RPBE//r²SCAN+rVV10 gives the reaction Sn(NMe3)* + 4 F* → Sn vacancy + SnF4(NMe3)(g) at a top Sn atom (originally bonded to 5 O and 1 F) on fluorinated (110)-oriented rutile SnO2 with a surface fluorine concentration of 9.3 atoms nm⁻² (simulation cell with a 1.29 nm² cross-section parallel to the surface) (remark: not checked against measurements; a state may be metastable; sensitive to the slab's thickness) an etch product desorption energy of 0.63 eV. HSE06-D3(BJ)//r²SCAN+rVV10 predicts that the reaction LaBr3* → La vacancy + LaBr3(g) at a top La atom (originally bonded to 8 Cl) on (10-10) facet of LaCl3 (simulation cell with a 1.96 nm² cross-section parallel to the surface) (remark: not checked against measurements) has an etch product desorption energy of 5.26 eV. rev-vdW-DF2//r²SCAN+rVV10 gives the reaction Zr(dmae)3* + F* → Zr vacancy + ZrF(dmae)3(g) (dmae = 2-dimethylaminoethoxide) at a top Zr atom (originally bonded to 6 F; already out on the surface, 6.4 Å from its lattice site) on fluorinated m-ZrO2(-111), F areal density 18.0 × 10¹⁴ cm⁻² (1.33 nm² cell of a rebuilt version of the surface) (remark: not checked against measurements; crowded by its periodic images; includes a rearrangement of the surface; the surface has many rebuilt forms, and lower ones may exist; the surface is metastable, as it has a lower form) an etch product desorption energy of 3.46 eV. HSE06-D3(BJ)//r²SCAN+rVV10 gives the reaction Al(CH3COO)3* → Al vacancy + Al(CH3COO)3(g) at a top Al atom (originally bonded to 5 F) on α-AlF3(01-12), 5c site (simulation cell with a 1.92 nm² cross-section parallel to the surface) (remark: not checked against measurements; a state may be metastable) an etch product desorption energy of 5.06 eV. r²SCAN+rVV10 gives the reaction Al(CH3COO)3* → Al vacancy + Al(CH3COO)3(g) at a top Al atom (originally bonded to 3 O and 3 F) on fluorine-passivated α-Al2O3(0001) with 15.3 fluorine atoms per nm² (simulation cell with a 1.37 nm² cross-section parallel to the surface) (remark: not checked against measurements) an etch product desorption energy of 3.13 eV. RPBE//r²SCAN+rVV10 predicts that the reaction Hf(acac)* + 3 F* → Hf vacancy + HfF3(acac)(g) at a top Hf atom (originally bonded to 6 F) on amorphous-phase HfOF2 (simulation cell with a 1.39 nm² cross-section parallel to the surface) (remark: not checked against measurements; one site of one small amorphous model) has an etch product desorption energy of 0.73 eV. RPBE//r²SCAN+rVV10 gives the reaction Zr(CO)* + 4 F* → ZrF4(CO)(g) at the added Zr atom (originally bonded to 6 F) on β-ZrF4(100) decorated with a single ZrF4 unit (simulation cell with a 1.54 nm² cross-section parallel to the surface) (remark: not checked against measurements) an etch product desorption energy of -0.18 eV.